{"compound": "CaAlB3O7", "space_group": "Cmme", "method": "r2SCAN", "magnetic moment per atom [μB/atom]": 0.00}
{"compound": "Ta₄S", "space_group": "P4/nmm", "method": "optB88-vdW", "magnetic moment per atom [μB/atom]": 0.00}